Simulation summary

PBEsol ΔSCF on r2SCAN+rVV10 geometries run on bare hexagonal La2O3(0001) surface, I atom (in H2ISi; bonded to Si, and to La of the surface) of reacted SiH2I2 (split into H2ISi (on La and O) and I (on La)), surface coverage 0.83 nm⁻² (remark: its lab check passed, but had no case like this; other products may be lower; a little less sure, as it converged slowly) finished: core-level I 3d5/2 binding energy (from the vacuum level of the adsorbate-free surface, calibrated to one measured line) = 625.11 eV
HSE06 ΔSCF on r2SCAN+rVV10 geometries run on anatase TiO2(001) hydroxylated to 4.7 terminal OH groups/nm², I atom (in I2Ti; bonded to Ti; accepting an H bond from O; one of 2 alike) of the adsorbed product of the step O-H* + O-TiI3* → (O)2TiI2* + HI (earlier: TiI4 binds at O-H and loses I as HI), surface coverage 0.78 nm⁻² (remark: its lab check passed, but had no case like this; the real surface's full reconstruction is left out; the product may have lower forms) finished: core-level I 3d5/2 binding energy (from the vacuum level of the adsorbate-free surface, calibrated to one measured line) = 625.13 eV
PBEsol ΔSCF on r2SCAN+rVV10 geometries run on bare Cu(111), I atom (bonded to 3 Cu of the surface; one of 3 alike) of reacted SbI3 (split into Sb (on Cu) and 3 × I (on Cu)), coverage 1.14 per nm² (remark: its lab check passed, but had no case like this; other products may be lower) finished: core-level I 3d5/2 binding energy (from the Fermi level, calibrated to one measured line) = 619.41 eV